{"compound": "a single W adatom on Cu(100) with Sn in a quarter of its top layer", "method": "transition-state theory on r2SCAN+rVV10", "remark": "not checked against measurements; the adatom is metastable, as it's lower once it enters or rearranges the surface; the added element's arrangement is assumed", "rate constant k_hop(25 °C) per path, easiest direction [s⁻¹]": 2e+06, "rate constant k_hop(100 °C) per path, easiest direction [s⁻¹]": 3e+07, "rate constant k_hop(250 °C) per path, easiest direction [s⁻¹]": 6.8e+08, "rate constant k_hop(400 °C) per path, easiest direction [s⁻¹]": 3.9e+09}
{"compound": "fluorine adatom on molybdenum (110)", "method": "transition-state theory on PBEsol with r2SCAN+rVV10's prefactor", "remark": "the same calculation in r2SCAN+rVV10 missed its lab check on barriers; only a scale, as the barrier is under 3 kT", "rate constant k_hop(25 °C) per path, easiest direction [s⁻¹]": 1.2e+12, "rate constant k_hop(100 °C) per path, easiest direction [s⁻¹]": 1.5e+12, "rate constant k_hop(250 °C) per path, easiest direction [s⁻¹]": 2e+12, "rate constant k_hop(400 °C) per path, easiest direction [s⁻¹]": 2.4e+12}
{"compound": "lone Co adatom on the Ta-alloyed Ru(0001) surface, with Ta in 25% of top-layer sites", "method": "transition-state theory on r2SCAN+rVV10", "remark": "not checked against measurements; the added element's arrangement is assumed", "rate constant k_hop(25 °C) per path, easiest direction [s⁻¹]": 1400, "rate constant k_hop(100 °C) per path, easiest direction [s⁻¹]": 110000, "rate constant k_hop(250 °C) per path, easiest direction [s⁻¹]": 1.5e+07, "rate constant k_hop(400 °C) per path, easiest direction [s⁻¹]": 2.3e+08}
{"compound": "lone fluorine adatom on bare cubic-phase TaN(100) with a distorted structure", "method": "transition-state theory on RPBE with rev-vdW-DF2's prefactor", "remark": "the same calculation in r2SCAN+rVV10 missed its lab check on barriers; a soft, vacancy-free slab, unlike the real crystal", "rate constant k_hop(25 °C) per path, easiest direction [s⁻¹]": 0.00037, "rate constant k_hop(100 °C) per path, easiest direction [s⁻¹]": 0.62, "rate constant k_hop(250 °C) per path, easiest direction [s⁻¹]": 3000, "rate constant k_hop(400 °C) per path, easiest direction [s⁻¹]": 340000}
{"compound": "a single W adatom on W(110) with Al in a quarter of its top layer", "method": "transition-state theory on r2SCAN+rVV10", "remark": "not checked against measurements; the added element's arrangement is assumed", "rate constant k_hop(25 °C) per path, easiest direction [s⁻¹]": 8.5e-19, "rate constant k_hop(100 °C) per path, easiest direction [s⁻¹]": 1.1e-12, "rate constant k_hop(250 °C) per path, easiest direction [s⁻¹]": 1e-05, "rate constant k_hop(400 °C) per path, easiest direction [s⁻¹]": 0.074}
{"compound": "single Co adatom on a single pseudomorphic layer of Ti on Ta(110)", "method": "transition-state theory on PBEsol", "remark": "not checked against measurements; functionals disagree on its spin; the added element's arrangement is assumed", "rate constant k_hop(25 °C) per path, easiest direction [s⁻¹]": 4e+07, "rate constant k_hop(100 °C) per path, easiest direction [s⁻¹]": 3.4e+08, "rate constant k_hop(250 °C) per path, easiest direction [s⁻¹]": 4e+09, "rate constant k_hop(400 °C) per path, easiest direction [s⁻¹]": 1.5e+10}
{"compound": "isolated Al adatom on H-covered Si(111) (H bound 1:1 to the top-layer Si atoms)", "method": "transition-state theory on HSE06//r2SCAN+rVV10 with r2SCAN+rVV10's prefactor", "remark": "the same calculation in r2SCAN+rVV10 missed its lab check on barriers; the adatom is only metastable, as it can react with the surface; the program warned about an electronic state; only a scale, as the barrier is under 3 kT", "rate constant k_hop(25 °C) per path, easiest direction [s⁻¹]": 2.2e+11, "rate constant k_hop(100 °C) per path, easiest direction [s⁻¹]": 3.5e+11, "rate constant k_hop(250 °C) per path, easiest direction [s⁻¹]": 6e+11, "rate constant k_hop(400 °C) per path, easiest direction [s⁻¹]": 8e+11}
{"compound": "isolated Ru adatom on Rh(111) under 1.5% biaxial compressive strain", "method": "transition-state theory on r2SCAN+rVV10 with PBEsol's prefactor", "remark": "not checked against measurements; the slab's magnetism may be an artefact", "rate constant k_hop(25 °C) per path, easiest direction [s⁻¹]": 1.2e+10, "rate constant k_hop(100 °C) per path, easiest direction [s⁻¹]": 3.4e+10, "rate constant k_hop(250 °C) per path, easiest direction [s⁻¹]": 1.1e+11}
{"compound": "a single Co adatom on Co(0001)", "method": "transition-state theory on RPBE", "remark": "the same calculation in r2SCAN+rVV10 missed its lab check on barriers", "rate constant k_hop(25 °C) per path, easiest direction [s⁻¹]": 1.7e+10, "rate constant k_hop(100 °C) per path, easiest direction [s⁻¹]": 4.6e+10}
{"compound": "isolated Cu adatom on Ir(111) under 1.5% biaxial compressive strain", "method": "transition-state theory on r2SCAN+rVV10", "remark": "not checked against measurements; only a scale, as the barrier is under 3 kT", "rate constant k_hop(400 °C) per path, easiest direction [s⁻¹]": 1.4e+11}
{"compound": "hydrogen adatom on silver (111)", "method": "transition-state theory on RPBE with r2SCAN+rVV10's prefactor", "remark": "the same calculation in r2SCAN+rVV10 missed its lab check on barriers; only a scale, as the barrier is under 3 kT", "rate constant k_hop(250 °C) per path, easiest direction [s⁻¹]": 1.3e+12, "rate constant k_hop(400 °C) per path, easiest direction [s⁻¹]": 2.2e+12}
{"compound": "titanium adatom on aluminum (111)", "method": "transition-state theory on r2SCAN+rVV10", "remark": "this method missed its lab check on barriers; only a scale, as the barrier is under 3 kT", "rate constant k_hop(400 °C) per path, easiest direction [s⁻¹]": 2.8e+11}